Simulation summary

Compound & Space group & System & Functional & D(E) averaged from about 0.4 eV below to about 0.4 eV above E$_F$ [states/eV per atom] \\
\hline
C1 N2 Ti6 & P4$_2$/mnm & oxygen at the nitrogen position, 1 in every 8 substituted & DFT-HSE06 & 0.352 \\